Simulation summary

Calculations on cubic Laves phase ThIr2 with r2SCAN yield a root-mean-square Fermi velocity of 3.43 10⁵ m/s, a plasma frequency along a of 4.17 eV, a plasma frequency along b of 4.17 eV and a plasma frequency along c of 4.17 eV. With r2SCAN, we obtain for ScTi3Ni12 in P-6m2 a root-mean-square Fermi velocity of 1.87 10⁵ m/s, a plasma frequency along a of 2.34 eV, a plasma frequency along b of 2.34 eV and a plasma frequency along c of 1.90 eV.